Calculated properties

Formula  Case  Method  Remark  E − Ev of Si for the vertical +2 → +1 transition [eV]  Relaxation energy after the vertical transition from charge +2 to +1 [eV]  E − Ev of Si for the vertical +1 → +2 transition [eV]  Relaxation energy after the vertical transition from charge +1 to +2 [eV]  Mass-weighted displacement ΔQ between charge states +2 and +1 [amu^½ Å]
missing Si atom near the interface of SiO₂ with Si(001) (model 3)  d = 7.6 Å into Si from interface 1, 4 bonded Si neighbours  DFT-HSE06  one site in one model; one charge is only metastable; this method missed its lab check  -0.06  0.18  -0.41  0.17  2.2